{"formula": "Ga2AlAs2Sb(010)", "sg": "Cm, monoclinic", "case": "thickness t = 8.4 Å", "xc": "HSE06@PBE", "electron affinity (EA) [eV]": 3.7}
{"formula": "bismuth sulphide (Bi2S3)", "sg": "R-3m, rhombohedral", "case": "two-dimensional crystal, 2 monolayers", "xc": "rev-vdW-DF2", "electron affinity (EA) [eV]": 5.6}
{"formula": "AlYO3(11-20)", "sg": "P3m1, trigonal", "case": "thickness t = 9.9 Å", "xc": "DFT (PBE)", "electron affinity (EA) [eV]": 2.5}
{"formula": "ordered Na0.5Li0.5O4Cl(010)", "sg": "Amm2, orthorhombic", "case": "thickness t = 10.2 Å", "xc": "HSE06@PBE", "electron affinity (EA) [eV]": 1.6}
{"formula": "ordered Ga0.8Al0.2P0.2As0.8(100)", "sg": "I-4m2, tetragonal", "case": "thickness t = 8.0 Å", "xc": "HSE06 hybrid DFT", "electron affinity (EA) [eV]": 3.8}
{"formula": "ordered SnS1.5Se0.5", "sg": "C2/m, monoclinic", "case": "two-dimensional crystal, 1L nanosheet", "xc": "HSE06@PBE", "electron affinity (EA) [eV]": 5.0}
{"formula": "mercury(II) telluride (HgTe)", "case": "(110) surface slab, thickness: approx. 7 Å", "xc": "PBEsol+D3(BJ)", "electron affinity (EA) [eV]": 4.3}
{"formula": "ordered InP0.5As0.5(11-20)", "sg": "R3m, rhombohedral", "case": "thickness t = 6.4 Å", "xc": "PBE+D4", "electron affinity (EA) [eV]": 4.4}